First-principles data

Q: What does N12-SX give for a (10-10) film of PbSnS2 (about 8 Å thick ({211} on the underlying cubic axes), with Sr for the outermost Pb)?
A: The CBM depth below vacuum is 2.54 eV.

Task: estimate the r2SCAN+SOC result for the (100) surface plane of InZnZr2 (space group I4/mmm) (film thickness 6.5 Å).
Answer: work function Φ 3.76 eV